Calculated properties

tetragonal Ru4Ni5 (space group I4/mmm), at the lattice parameters of Fe4Ni5; WC; computed band gap 0.00 eV
EuMg5 (space group Cmmm); HSE12s (remark: not the ground state); computed band gap 0.00 eV